First-principles data

[DFT (r2SCAN)] PtTiSi2 (#31), (001) biaxial strain, ε = -1.5%: average DOS within approximately ±0.2 eV of the Fermi level = 0.397 states/eV per atom
[PET-OMat-S (machine-learned potential)] PtRu3 (#71): formation energy = 0.38 eV per atom
[DFT (PBEsol)] In2SbF, 2D form: mean NN distance = 2.464 angstrom, thickness between the outermost atoms = 3.421 angstrom, lattice constant a = 4.579 angstrom, ⟨d_NN⟩ (F site, 4-fold coordination) = 2.553 angstrom
[PBEsol0] ordered Hf0.75Zr0.25O2 (#38): computed E_g = 6.79 eV